| crystal | symmetry | case | method | remark | surface energy σ [J/m2] |
|---|---|---|---|---|---|
| orthorhombic Ca2SnGe (calcium tin germanide) | #38 | (010)-oriented surface, 9.4 Å film | PET-OMat-S (machine-learned potential) | - | 0.74 |
| orthorhombic TaW intermetallic | #35 | (010)-oriented surface, 9.2 Å film | PET-MAD-S 1.6 (machine-learned potential) | - | 2.97 |
| orthorhombic copper silver sulfide (100) surface | #63 | 7.8 Å film | DFT-PBEsol | - | 0.31 |
| rhombohedral Al4P2AsSb (11-20) surface | #160 | 6.0 Å film | DFT-PBEsol | - | 0.81 |
| BaAg2As2 | I4/mmm | (100) surface, 9.0 Å film | DFT-PBE | doubtful: it includes the strain energy of another functional's geometry | 0.77 |
| rhombohedral GaAlNP (11-20) surface | #160 | 8.7 Å film | DFT-PBE | - | 0.28 |
| orthorhombic InGaP2 (indium gallium phosphide) | #31 | (110)-oriented surface, 10.7 Å film | DFT-PBEsol | - | 0.97 |
| orthorhombic HgLiTe (mercury lithium telluride) | #62 | (100)-oriented surface, 15.7 Å film | DFT-PBEsol | doubtful: the cells may differ in a second way, such as a distortion that only some of them made, so their differences needn't come from the stated change | 0.32 |
| corundum-type In2O3 | R-3c | (0001) surface, 9.8 Å film | DFT-PBE | - | 1.04 |
| β-disodium disulfide (11-20) surface | - | 4.5 Å film | SevenNet-l3i5 (machine-learned potential) | - | 0.31 |
| trigonal magnesium tin nitride (11-20) surface | #156 | 5.1 Å film | PET-OMAD-S (machine-learned potential) | - | 1.45 |
| Al6P2As3Sb | Cm | (010) surface, 6.1 Å film | SCAN | doubtful: it includes the strain energy of another functional's geometry | 0.85 |
| Nb3Te4 | P63/m | (0001) surface, 5.5 Å film | optB88-vdW | doubtful: it includes the strain energy of another functional's geometry | 0.78 |
| TaWMo | P3m1 | (11-20) surface, 11.3 Å film | EAM (force field) | - | 2.29 |
| RuGe | Pm-3m | (110) surface, 4.2 Å film | PET-OMAD-S (machine-learned potential) | - | 1.48 |
| Pb3Cd2Te5 | C2/m | (100) surface, 6.4 Å film | DFT-r2SCAN | doubtful: it includes the strain energy of another functional's geometry | 0.48 |
| B20 nickel monosilicide (001) surface | - | 4.5 Å film | DFT-PBE | doubtful: it includes the strain energy of another functional's geometry | 0.93 |
| tetragonal Co2Sb (cobalt antimonide) | #129 | (100)-oriented surface, 7.4 Å film | PET-OMat-S (machine-learned potential) | - | 1.20 |
| VCoSi | Pnma | (010) surface, 3.5 Å film | DFT-r2SCAN | doubtful: it includes the strain energy of another functional's geometry | 2.70 |
| CsCl-type AgY (110) surface | - | 12.7 Å film | MACE-MPA-0 (machine-learned potential) | - | 0.95 |
| zincblende cadmium monosulfide (110) surface | - | 16.8 Å film | Stillinger-Weber (force field) | - | 0.92 |
| fct CoPt (110) surface | - | 11.3 Å film | PET-OMat-S (machine-learned potential) | - | 2.17 |
| orthorhombic Hf4ZrN5 (hafnium zirconium nitride) | #71 | (010)-oriented surface, 9.0 Å film | DFT-PBEsol | - | 1.76 |
| Mg4SiGe | R-3m | (11-20) surface, 9.0 Å film | DFT-PBEsol | - | 0.85 |